Simulation summary

Formula & Space group & System & Functional & Remark & Quadrupolar coupling constant of ⁹¹Zr [MHz] \\
\hline
monoclinic zirconium dioxide & No. 14 & defect pair of an O vacancy and an O vacancy, charge -1, spin 1/2, on the O site with 4 Zr at a mean 2.21 Å and the O site with 4 Zr at a mean 2.21 Å, about Ci symmetry, nucleus: Zr with 7 O at 2.03 to 2.29 Å, 3.93 Å from the atom with the most spin, mean of 2 alike & DD-PBE0 on HSE06 geometries & not checked against measurements & -24.6 \\